Compound & Case & Functional & Static permittivity entered in the AMSET transport calculation & Effective polar optical phonon energy [meV] \\
\hline
pyrite PtP$_{2}$ & temperature: 600, bands: hse06, carriers: electrons, doping: 21 & phonons at Γ and the response to a field (r2SCAN) & 19.9 & 40 \\